GW (G0W0 from PBE) run on InGaAl2O6 (R3) finished: calculated band gap = 4.8 eV
GW (G0W0 from PBEsol) run on tetragonal Cd2SeTe (P-4m2) finished: calculated band gap = 1.0 eV
GGA-PBE run on Sr2RuSnO6 (P4/mmm) finished: calculated band gap = 0.0 eV
PBEsol0 run on Ba3ZrTi2O9 (P4/mmm), -1.2% biaxial strain in the (001) plane finished: calculated band gap = 4.0 eV
LAK run on hexagonal TaN (P6_3/mmc) finished: calculated band gap = 0.0 eV; vs lab value: TaN (ε, hexagonal, P-62m): band gap = 0 eV (a metal, no gap)
GGA-PBE run on orthorhombic TaNb2Si6 (C222) finished: calculated band gap = 0.0 eV
WC run on BaNiO3-type BaZrSe3 finished: calculated band gap = 0.0 eV
GGA-PBE run on Hf3Zr2C4N (Cm), -3% biaxial strain in the (100) plane finished: calculated band gap = 0.0 eV
HSE06@PBE run on NaLaZr2O6 (P4/mmm) finished: calculated band gap = 5.0 eV
RPBE run on PbCd2S3 (Cc), -3.6% uniaxial strain along [010] finished: calculated band gap = 1.9 eV
LDA run on SiO2 (Fd-3m) finished: calculated band gap = 5.3 eV; vs lab value: SiO2 (phase not stated): band gap = 9.0 eV (300 K)
SCAN run on wurtzite CdS finished: calculated band gap = 1.5 eV; vs lab value: band gap = 2.41 eV